Computed values

r2SCAN+rVV10 gives Cd(OH)F in P-3m1 a bulk modulus B0 of 49 GPa. r²SCAN gives Na3Ca2TaO6 in Fddd a bulk modulus B0 of 93 GPa. r2SCAN+rVV10 predicts that orthorhombic KZr2Se3S in Cmcm has a bulk modulus B0 of 32 GPa. r²SCAN predicts that Zr3Pt2CuInSn2 in Imm2 has a bulk modulus B0 of 130 GPa. r²SCAN predicts that triclinic WMo2GaSi5 in P1 has a bulk modulus B0 of 217 GPa. r²SCAN gives Li8Sr3Ca3Si4N12 in P2 a bulk modulus B0 of 101 GPa. PBEsol gives tetragonal BaZrN2 in P4/nmm a bulk modulus B0 of 109 GPa. r²SCAN predicts that hexagonal Fe6GeSb3 in P6_3/m has a bulk modulus B0 of 74 GPa. r²SCAN predicts that trigonal ThZrBe2Si2 in P-3m1 has a bulk modulus B0 of 128 GPa. r2SCAN+rVV10 predicts that cubic Rb2HgSe in Fm-3m has a bulk modulus B0 of 20 GPa. r2SCAN+rVV10 gives RbTaNb2O8 in P1 a bulk modulus B0 of 143 GPa. r2SCAN+rVV10 predicts that Al2SiSe in P-4m2 has a bulk modulus B0 of 67 GPa.